Simulation summary

tetragonal W2IrRh3Al2 (I4mm) was studied in DFT-r2SCAN, where its compression modulus equals 272 GPa.

Within HISS, monoclinic Zn2Si2P3Sb (C2) is found to have a compression modulus of 87 GPa.

hexagonal Sc3FeGa3Sn2 (P-62m) was studied in PET-OMat-S (machine-learned potential), where its compression modulus equals 74 GPa.

rhombohedral GeSi13 (R3m) was studied in MACE-MPA-0 (machine-learned potential), where its compression modulus equals 85 GPa.

monoclinic Au4In4Sn3Bi (Pm) was studied in PET-MAD-S 1.6 (machine-learned potential), where its compression modulus equals 63 GPa.

orthorhombic CaMgIn (Pnma) was studied in MACE-MPA-0 (machine-learned potential), where its compression modulus equals 32 GPa.

Within PET-OMAD-S (machine-learned potential), YIrZn (Cmcm) is found to have a compression modulus of 120 GPa.

Within MACE-MPA-0 (machine-learned potential), TiNb4C4 (I4/m) is found to have a compression modulus of 248 GPa.

Within DFT-r2SCAN, Ba3MoO6 (R-3) is found to have a compression modulus of 87 GPa.

RhGa4Al (I4/mcm) was studied in DFT-HSE06, where its compression modulus equals 100 GPa.

Within PET-OMat-S (machine-learned potential), tetragonal Sc2Pd2Sn (P4/mbm) is found to have a compression modulus of 98 GPa.

Within DFT-PBEsol, cubic KBaSb (F-43m) is found to have a compression modulus of 21 GPa.

Within SevenNet-l3i5 (machine-learned potential), monoclinic Au4Ag3Cd2 (C2/m) is found to have a compression modulus of 100 GPa.

monoclinic Na2CaBr4 (C2/m) was studied in PET-OMat-S (machine-learned potential), where its compression modulus equals 15 GPa.

Within DFT-PBEsol, tetragonal Ti3MoCo2 (P4/mmm) is found to have a compression modulus of 189 GPa.

monoclinic RePtFe2 (C2/m) was studied in PET-OMat-S (machine-learned potential) (remark: not the ground state), where its compression modulus equals 162 GPa.